Calculated properties

crystal & space group & system & method & formation energy [eV] \\
\hline
ordered Ga$_{0.75}$Al$_{0.25}$Sb & Pm & neutral antisite gallium on the aluminum sublattice (site 2 of 2), 32-atom supercell, referenced to the pure elements & DFT-PBE & 0.01 \\
CuO (copper oxide) & P4$_{2}$/mmc & neutral copper vacancy, O-rich environment, 32 atoms per supercell & DFT-PBEsol & 0.12 \\